First-principles data

## F-adsorbed Mo(100) (θ = 30.3 F/nm², initially adsorbate-free surface), 0.79 nm^2 surface supercell
r2SCAN+rVV10 results
remark: a rebuilt layer, which a real surface needn't reach; from a provisional projection; its electronic state is in doubt; r2SCAN+rVV10's magnetism here may be an artefact
mean F-Mo ICOHP for added F bonded to 2 Mo: -3.01 eV
mean F-Mo bond order (ICOBI) for added F bonded to 2 Mo: 0.34